- AlSrH<sub>4</sub>Cl (P-1): r²SCAN ΔH<sub>f</sub> -0.79 eV atom⁻¹
- BeTa<sub>2</sub> (I4/mcm), (100) surface: r²SCAN specific surface energy 3.02 J/m²
- InAsO<sub>4</sub>·H<sub>2</sub>O (P-1): HSE06 calculated band gap 4.36 eV
- BiCuYb (P6<sub>3</sub>mc), (10-12) surface: r²SCAN+rVV10 specific surface energy 0.90 J/m²
- BaIBr (Pnma): r²SCAN+rVV10 theoretical density 5.16 g/cm³, formation energy ΔE<sub>cp</sub> relative to the most competing phases -46 meV per atom, cohesive energy per atom 4.09 eV atom⁻¹; vs measured: BaIBr (Pnma): density = 5.2 g/cm³ (single crystal, Eu-doped)
- GaPtLa (P-62m): BEEF-vdW cell volume per atom 22.5 Å³ per atom
- LaTlOF<sub>2</sub> (R-3m): vdW-DF-cx cell volume per atom 19.0 Å³ per atom
- alpha-CsCl (Pm-3m), ion: Cl, by: vacancy: the learned potential PET-MAD (on structures that it relaxed and DFT didn't) vacancy-mediated Cl migration barrier (MLIP) 0.55 eV, Cl vacancy migration barrier for 3D diffusion (machine-learning potential) 0.55 eV
- Li2SrO2 (P-3m1): r²SCAN theoretical density 3.71 g/cm³, cohesive energy per atom 4.43 eV atom⁻¹
- Ni<sub>2</sub>HfPu (Amm2): r²SCAN largest atomic magnetic moment 4.47 μB, magnetisation μ<sub>0M</sub> 0.00 T, abs((N_↑ − N_↓)/(N_↑ + N_↓)) at E<sub>F</sub> 0.0 %, energy of the lowest non-ferromagnetic order relative to the ferromagnetic state -7 meV per magnetic atom
- stibioclaudetite (SbAsO<sub>3</sub>) (P2<sub>1</sub>/c): HSE06 calculated band gap 4.40 eV
- GaAs co-doped with 10^20.3 cm⁻³ Be and 10^18.2 cm⁻³ Te and grown at 900 °C with an anion share of 0.55: VASP (PBEsol) base-10 logarithm of the hole concentration per cm³ 20.30, log10 of the solid solubility limit in atoms/cm³ 20.82, supersaturation in energy terms -0.344 eV